## LiZrPtGa in F-43m, (110) surface, 4.4 Å film
PET-OMAD-S+D3(BJ) (machine-learned potential) results
surface energy: 2.3 J/m2

## InGaAl3Sb5(11-20) surface in R3m, 6.6 Å slab
DFT-r2SCAN results
surface energy: 0.6 J/m2

## ZrPd2Al5(100) surface in I4/mmm, 10.2 Å slab
DFT-HSE06 results
remark: doubtful: it includes the strain energy of another functional's geometry
surface energy: 1.7 J/m2

## diniobium carbide(10-10) surface in P-3m1, 13.5 Å slab
DFT (LDA) results
remark: doubtful: it includes the strain energy of another functional's geometry
surface energy: 3.4 J/m2

## Cd3ZnSTe3(11-20) surface in R3m, 4.4 Å slab
r2SCAN+D3(BJ)-ATM+SOC results
remark: doubtful: it includes the strain energy of another functional's geometry
surface energy: 0.3 J/m2

## Ti2Co(110) surface in I4/mmm, 10.4 Å slab
BLYP results
remark: doubtful: it includes the strain energy of another functional's geometry
surface energy: 1.6 J/m2

## Y3Rh2NiIn3(10-10) surface in P-62m, 12.8 Å slab
r2SCAN+rVV10 results
remark: doubtful: it includes the strain energy of another functional's geometry
surface energy: 1.6 J/m2

## MgHgI2(11-20) surface in R-3m, 6.1 Å slab
DFT-r2SCAN results
surface energy: 0.1 J/m2

## Sc4CP2(010) surface in Pbam, 15.5 Å slab
DFT-r2SCAN results
surface energy: 1.7 J/m2

## Ta4WC5(100) surface in C2/m, 9.0 Å slab
DFT-PBEsol results
surface energy: 3.5 J/m2

## LaAgO(100) surface in P4/nmm, 8.0 Å slab
DFT-r2SCAN results
surface energy: 0.7 J/m2

## NbPd(100) surface in C2/m, 18.1 Å slab
DFT-HSE06 results
remark: doubtful: it includes the strain energy of another functional's geometry
surface energy: 1.9 J/m2

## LaScCu4(10-10) surface in P6/mmm, 14.6 Å slab
DFT-r2SCAN results
surface energy: 1.4 J/m2

## BaFeRhP2(100) surface in I-4m2, 5.8 Å slab
DFT-r2SCAN results
surface energy: 1.2 J/m2

## MgCu2SiSe3Te(010) surface in Cm, 8.2 Å slab
PET-OMat-S (machine-learned potential) results
surface energy: 0.4 J/m2

## sodium copper trifluoride(001) surface in Pnma, 5.4 Å slab
DFT-HSE06 results
surface energy: 0.3 J/m2

## HfRu2Ge(110) surface in Fm-3m, 6.6 Å slab
BLYP results
remark: doubtful: it includes the strain energy of another functional's geometry
surface energy: 1.4 J/m2

## CsNa2F3(010) surface in Immm, 4.6 Å slab
DFT (LDA) results
remark: doubtful: it includes the strain energy of another functional's geometry
surface energy: 0.4 J/m2

## Mg2SnSiAs4(100) surface in I-4, 6.0 Å slab
DFT-PBEsol results
surface energy: 0.6 J/m2

## Ti4C2O in C2/m, (001) surface, 4.6 Å film
optB88-vdW results
remark: doubtful: it includes the strain energy of another functional's geometry
surface energy: 2.4 J/m2

## HfZr3NbN5(110) surface in I4mm, 6.8 Å slab
PET-OMAD-S (machine-learned potential) results
remark: doubtful: the cells may differ in a second way, such as a distortion that only some of them made, so their differences needn't come from the stated change
surface energy: 1.3 J/m2

## InGa4As4Sb(010) surface in Cm, 8.2 Å slab
DFT-PBEsol results
surface energy: 0.6 J/m2

## VCr(010) surface in Cmmm, 10.4 Å slab
DFT-PBEsol results
surface energy: 3.1 J/m2

## gallium-III(110) surface, 18.0 Å slab
MACE-MPA-0 (machine-learned potential) results
surface energy: 0.5 J/m2
experiment: Ga (Cmce): mean surface energy 0.77 J/m² (293 K)

## MgPb3S4(11-20) surface in R-3m, 4.0 Å slab
DFT (LDA) results
remark: doubtful: it includes the strain energy of another functional's geometry
surface energy: 0.4 J/m2

## YPt2In(010) surface in P2_1/m, 6.5 Å slab
DFT-PBEsol results
surface energy: 1.5 J/m2

## Co3PdNi(11-20) surface in R3m, 7.6 Å slab
PET-OMat-S (machine-learned potential) results
surface energy: 2.0 J/m2

## PtAl3 in Pnma, (100) surface, 6.8 Å film
AM05 results
remark: doubtful: it includes the strain energy of another functional's geometry
surface energy: 1.5 J/m2

## Au5Ag in Cmmm, (010) surface, 12.4 Å film
DFT-r2SCAN results
surface energy: 1.0 J/m2

## Mg3Y2Au4(10-10) surface in P-3m1, 4.1 Å slab
PET-OMAD-S (machine-learned potential) results
surface energy: 1.1 J/m2

## SrNiCu2(11-20) surface in R3m, 8.2 Å slab
AM05 results
surface energy: 1.4 J/m2

## TiW2NbO8 in Cmmm, (010) surface, 10.3 Å film
DFT-PBEsol results
surface energy: 1.2 J/m2